Computed values

formula	theory	remark	static dielectric constant
amorphous Al$_{0.53}$Si$_{0.35}$Zn$_{0.12}$O$_{1.615}$	r2SCAN	a learned potential made the glass	7.21
amorphous Ge$_{0.17}$Te$_{0.11}$Se$_{0.72}$	r2SCAN	a learned potential made the glass	10.2
amorphous In$_{0.38}$Zn$_{0.31}$Ga$_{0.24}$Sn$_{0.07}$O$_{1.38}$	r2SCAN	a learned potential made the glass	14.6
amorphous Ge$_{0.25}$As$_{0.18}$Sb$_{0.2}$S$_{0.37}$	r2SCAN	a learned potential made the glass	17.7
amorphous Ga73Zn27 oxide	r2SCAN	a learned potential made the glass	11.1
amorphous Hf$_{0.53}$Nb$_{0.33}$Ti$_{0.14}$O$_{2.165}$	r2SCAN	a learned potential made the glass	21.9
amorphous Hf$_{0.56}$Y$_{0.34}$Ta$_{0.1}$O$_{1.88}$	r2SCAN	a learned potential made the glass	21.6
amorphous In$_{0.57}$Ge$_{0.25}$Sn$_{0.18}$O$_{1.715}$	r2SCAN	a learned potential made the glass	13.1